## Cu2ZnHfSe3Te (space group Cm)
HSE results
calculated band gap: 1.4 eV

## AlMg3 (space group #139)
r²SCAN results
calculated band gap: 0.0 eV

## TiMoN2 (space group P4/mmm)
MGGAC results
calculated band gap: 0.0 eV

## niobium(V) iodide (NbI5) (space group #2), at p = 2 GPa
HSE12 results
calculated band gap: 1.3 eV
expt.: NbI5 (phase not stated) at ambient pressure: band gap 1.0 eV